Calculated properties

bare Si(100)-p(2×2) surface with asymmetric dimers, one impact of a neutral 25 eV Br atom, incidence: normal, aim offset: 0.1 Å from the highest Si, impact parameters: 0.10 Å (Si, top) and 1.82 Å (Si, 1.4 Å below top), slab: 0 K | r2SCAN molecular dynamics (remark: not checked against measurements; not converged with the k-mesh; one trajectory, not a mean) | relaxed depth of the Br that stays below the host's highest atom, negative above it: 0.1 Å | number of the slab's bonds left broken between the atoms that remain, after relaxing: 5 | number of new slab bonds among the atoms that stay, after relaxing: 7